DFT results

PBEsol on HSE06 geometries gives vanadium at an interstitial site in diamond cubic Si [Fd-3m] (charge +1, spin 2, about D2d symmetry, nucleus: V with 10 Si at 2.47 to 2.75 Å, part of the defect and with the most spin) (remark: transition-metal guests' couplings missed their lab check; the ground state is unsure; not a gapped ground state in this method; the orbital term is left out, and may be large) an isotropic hyperfine constant a_iso of vanadium-51 of -40.2 MHz and a ⁵¹V anisotropic hyperfine coupling constant b (A_∥ = A_iso + 2b) of -1.74 MHz.